Calculated properties

- rhombohedral Al1 O3 Y1 (space group R-3c): PET-OMat-S (machine-learned potential) (remark: doubtful: the cell is unstable against strain in DFT) arithmetic mean of the Voigt and Reuss shear moduli 41.68 GPa, polycrystalline Young's modulus (Hill) 116.6 GPa, elastic stiffness coefficient c11 266.6 GPa, elastic stiffness coefficient c12 251.1 GPa, elastic stiffness coefficient c13 87.92 GPa, elastic stiffness coefficient c33 347.2 GPa
- orthorhombic Br1 Cl2 Cs3 (space group Immm): vdW-DF-cx arithmetic mean of the Voigt and Reuss shear moduli 6.34 GPa, polycrystalline Young's modulus (Hill) 16.54 GPa, Poisson's ratio (Voigt–Reuss–Hill average) 0.304, longitudinal wave speed cL in a polycrystal 2.541 km/s, speed of sound (shear waves, polycrystal) 1.349 km/s
- trigonal ordered In0.375Ga0.625Sb (space group P3m1): PET-MAD-S 1.6 (machine-learned potential) arithmetic mean of the Voigt and Reuss shear moduli 25.80 GPa, polycrystalline Young's modulus (Hill) 65.07 GPa, elastic stiffness coefficient c11 82.30 GPa, elastic stiffness coefficient c12 29.32 GPa, elastic stiffness coefficient c13 21.73 GPa, elastic stiffness coefficient c33 98.14 GPa
- CuZnS2 (space group P-4m2): PET-OMat-S (machine-learned potential) arithmetic mean of the Voigt and Reuss shear moduli 20.11 GPa, polycrystalline Young's modulus (Hill) 55.37 GPa, elastic stiffness coefficient c11 108.0 GPa, elastic stiffness coefficient c12 46.89 GPa, elastic stiffness coefficient c13 67.98 GPa, elastic stiffness coefficient c33 90.09 GPa
- tetragonal Cd1 Li2 Se4 Si1 (space group I-4): PET-MAD-S 1.6 (machine-learned potential) arithmetic mean of the Voigt and Reuss shear moduli 15.82 GPa, polycrystalline Young's modulus (Hill) 41.26 GPa, elastic stiffness coefficient c11 49.17 GPa, elastic stiffness coefficient c12 23.66 GPa, elastic stiffness coefficient c13 30.53 GPa, elastic stiffness coefficient c33 49.54 GPa
- cubic Al1 Cu1 Ru1 (space group F-43m): PET-OMat-S (machine-learned potential) arithmetic mean of the Voigt and Reuss shear moduli 10.28 GPa, polycrystalline Young's modulus (Hill) 30.16 GPa, elastic stiffness coefficient c11 157.6 GPa, elastic stiffness coefficient c12 144.8 GPa, elastic stiffness coefficient c44 14.15 GPa, Poisson's ratio (Voigt–Reuss–Hill average) 0.466
- hexagonal Co6 Ge4 Hf1 Si2 (space group P-6m2): MACE-MPA-0 (machine-learned potential) arithmetic mean of the Voigt and Reuss shear moduli 95.72 GPa, polycrystalline Young's modulus (Hill) 244.9 GPa, elastic stiffness coefficient c11 299.7 GPa, elastic stiffness coefficient c12 112.0 GPa, elastic stiffness coefficient c13 103.9 GPa, elastic stiffness coefficient c33 444.9 GPa
- wurtzite SiGe (space group P63mc): GGA-PBEsol arithmetic mean of the Voigt and Reuss shear moduli 57.13 GPa, polycrystalline Young's modulus (Hill) 138.9 GPa, energy per atom referenced to the P3m1 structure 11.16 meV/atom, Poisson's ratio (Voigt–Reuss–Hill average) 0.216, HV (empirical estimate) 8.626 GPa
- Se1 Zn1: PW91 arithmetic mean of the Voigt and Reuss shear moduli 27.76 GPa, polycrystalline Young's modulus (Hill) 71.79 GPa, elastic stiffness coefficient c11 81.21 GPa, elastic stiffness coefficient c12 46.23 GPa, elastic stiffness coefficient c44 37.82 GPa; vs lab value: shear modulus = 28.5 GPa (polycrystal), Young's modulus = 67.2 GPa (polycrystal, 298 K, chemical vapour deposited), C11 = 81 GPa (cubic ZnS structure), C12 = 48.8 GPa (cubic, 293 K), C44 = 44.1 GPa (298 K)
- tetragonal Al2 Ca1 O6 Zr1 (space group P4/mmm): rigid-ion Morse (force field) arithmetic mean of the Voigt and Reuss shear moduli 107.5 GPa, polycrystalline Young's modulus (Hill) 276.3 GPa, elastic stiffness coefficient c11 300.2 GPa, elastic stiffness coefficient c12 192.8 GPa, elastic stiffness coefficient c13 146.6 GPa, elastic stiffness coefficient c33 358.1 GPa
- rhombohedral Cd1 Hg1 S1 Te1 (space group R3m): MACE-MPA-0 (machine-learned potential) arithmetic mean of the Voigt and Reuss shear moduli 13.13 GPa, polycrystalline Young's modulus (Hill) 35.28 GPa, elastic stiffness coefficient c11 61.12 GPa, elastic stiffness coefficient c12 29.28 GPa, elastic stiffness coefficient c13 24.22 GPa, elastic stiffness coefficient c33 60.67 GPa
- trigonal ordered In0.5Ga0.5Sb (space group P3m1): MACE-MPA-0+D3(BJ) (machine-learned potential) arithmetic mean of the Voigt and Reuss shear moduli 21.41 GPa, polycrystalline Young's modulus (Hill) 55.97 GPa, elastic stiffness coefficient c11 77.38 GPa, elastic stiffness coefficient c12 38.73 GPa, elastic stiffness coefficient c13 27.09 GPa, elastic stiffness coefficient c33 94.74 GPa